Computed values

Within LDA, CsF₆Rb₂Y (space group No. 225) is found to have a computed Eg^dir of 5.102 eV.
Within PBEsol, FeRu4In5 (space group P4/mmm) (at 7.5 GPa) is found to have a magnetic moment of 0.21 μB/atom.
Within r2SCAN, α-copper indium diselenide (+5.4% shear strain between [001] and [100]) is found to have a total energy per atom referenced to zero strain of 7.462 meV/atom and a shearing stress (τ) of 1.792 GPa.
MgZnSSe (space group Pm) was studied in PBEsol, where its lowest optical-branch frequency at the BZ center (negative for an imaginary mode) equals 58.68 cm^-1, its average ε∞ equals 5.496 and its long-wavelength refractive index n∞ averaged over polarisation directions equals 2.344.